First-principles data

Crystal  Symmetry  System  Method  Remark  Energy relative to the C2/c phase [meV per atom]
VPO5  P4/n  -  PBE  doubtful: it includes the strain energy of another functional's geometry  -67.54
LiNbO3-type LiTaO3  -  started as R3c  PBE  -  -44.53
stishovite (SiO2)  P4_2/mnm  -  PBE  -  192.0
paraelectric LiNbO3  R-3c  -  PBE  doubtful: it includes the strain energy of another functional's geometry  0.89
argutite (GeO2)  -  -  SevenNet-l3i5+D3(BJ) (machine-learned potential)  -  -104.1
tetragonal SbO2  I4_1/amd  -  MACE-MPA-0 (machine-learned potential)  -  208.9
AgSe  Cccm  -  WC  doubtful: it includes the strain energy of another functional's geometry  41.55